Simulation summary

Q: What does r²SCAN+U give for YMnW2O8 (#2)?
A: The net moment is 0.0 μB/atom.